At the r2SCAN meta-GGA level, a (100)-oriented surface of triclinic LiVMoO6 (P-1) shows a surface energy of 0.4 J/m².
At the r2SCAN meta-GGA level, a (101)-oriented surface of tetragonal LiPt2Al (P4/mmm) shows a surface energy of 1.7 J/m².
At the r2SCAN meta-GGA level, a (110)-oriented surface of tetragonal Ba2CdN2 (I4/mmm) shows a surface energy of 0.4 J/m².
At the r2SCAN meta-GGA level, a (010)-oriented surface of monoclinic K4P2O6·4H2O (Cc) (remark: perhaps lowered by a distortion) shows a surface energy of 0.4 J/m².
According to r²SCAN+rVV10, a (01-12)-oriented surface of rhombohedral HgSnF6 (R-3) has a surface energy of 0.4 J/m².
At the r2SCAN meta-GGA level, the (310) surface of Mg17Ga12 (I-43m) shows a surface energy of 0.7 J/m².
At the r2SCAN meta-GGA level, a (100)-oriented surface of orthorhombic AgInGeS4 (Pna21) shows a surface energy of 0.4 J/m².
According to r²SCAN+U, the (21-31) surface of Mg3Mn3V4O16 (R32) (remark: perhaps lowered by a distortion) has a surface energy of 1.0 J/m².
At the r2SCAN meta-GGA level, a (120)-oriented surface of orthorhombic Zr3AlGe2Si3 (Cmcm) shows a surface energy of 1.6 J/m².
According to r2SCAN meta-GGA, the (11-1) surface of Ga(OH)2F (P21/c) has a surface energy of 0.7 J/m².
According to r2SCAN meta-GGA, a (130)-oriented surface of orthorhombic Ca2GaAlO5 (Pnma) has a surface energy of 1.4 J/m².
According to r2SCAN meta-GGA, a (111)-oriented surface of cubic CoNiAl2 (Fm-3m) has a surface energy of 2.5 J/m².